Simulation summary

formula; symmetry; case; functional; remark; result
Si₅C₃Ge₂; I4̄m2, no. 119; +1.6% biaxial strain parallel to (001), zero out-of-plane strain; r2SCAN-L; -; "density of states within about 0.2 eV of the Fermi level 0.127 states/eV per atom; mean in-plane stress, positive in tension 4.412 GPa"
HfNb₂Mo₃; Cmmm, no. 65; constrained to the TiNb₂Mo₃ lattice; r2SCAN+SOC; -; density of states within about 0.2 eV of the Fermi level 0.915 states/eV per atom
LuZrPd₂Sb₂; P3̄m1, no. 164; constrained to the LaZrPd₂Sb₂ lattice; r2SCAN; -; density of states within about 0.2 eV of the Fermi level 0.551 states/eV per atom
BaCaCuAl; R3m; -; r2SCAN+rVV10; -; "density of states within about 0.2 eV of the Fermi level 0.818 states/eV per atom; mean Fermi velocity 3.222 10⁵ m/s"
Ag₄Al₃; Immm, no. 71; +2% biaxial strain parallel to (001), zero out-of-plane strain; HSE06; -; "density of states within about 0.2 eV of the Fermi level 0.245 states/eV per atom; energy relative to the unstrained cell 7.164 meV/atom; mean in-plane stress, positive in tension 3.220 GPa"
Nb6PtAl; Pm-3; -; HSE06; -; density of states within about 0.2 eV of the Fermi level 1.144 states/eV per atom
β-Sn; I41/amd; +0.5% uniaxial strain along [100]; PBEsol; -; "density of states within about 0.2 eV of the Fermi level 0.467 states/eV per atom; mean Fermi velocity 12.79 10⁵ m/s; energy relative to the unstrained cell 0.060 meV/atom; uniaxial stress, positive in tension 0.106 GPa"
Hf3Mo; Immm; on the lattice of Ti3Mo; LDA (VWN); -; "density of states within about 0.2 eV of the Fermi level 1.025 states/eV per atom; mean Fermi velocity 4.314 10⁵ m/s"
Ni2AuIn; P4/mmm; -; OFR2; -; density of states within about 0.2 eV of the Fermi level 0.330 states/eV per atom
Sr₂PdPtCd₆; Amm2, no. 38; -; optB88-vdW; doubtful; density of states within about 0.2 eV of the Fermi level 0.500 states/eV per atom
Si3C; Pmn21; -1% biaxial strain in the (100) plane; r2SCAN; -; "density of states within about 0.2 eV of the Fermi level 0.056 states/eV per atom; energy relative to the unstrained cell 3.289 meV/atom; mean in-plane stress, positive in tension -3.612 GPa"
dimanganese boride; I4/mcm, no. 140; +2% (100) biaxial strain; MS0; -; "density of states within about 0.2 eV of the Fermi level 0.846 states/eV per atom; energy relative to the unstrained cell 11.68 meV/atom; mean in-plane stress, positive in tension 11.63 GPa"
SrRhGe₃; I4mm, no. 107; pressurized to 2.5 GPa; HSE06; -; density of states within about 0.2 eV of the Fermi level 0.274 states/eV per atom
BaPdGe2; R-3m; -; WC; -; "density of states within about 0.2 eV of the Fermi level 0.362 states/eV per atom; mean Fermi velocity 5.600 10⁵ m/s"
MoCu₂; Fd3̄m, no. 227; constrained to the MoNi₂ lattice; MS2; -; density of states within about 0.2 eV of the Fermi level 0.793 states/eV per atom
MgSc₂Al; Fm3̄m, no. 225; constrained to the MgY₂Al lattice; rSCAN; -; "density of states within about 0.2 eV of the Fermi level 0.768 states/eV per atom; mean Fermi velocity 3.241 10⁵ m/s"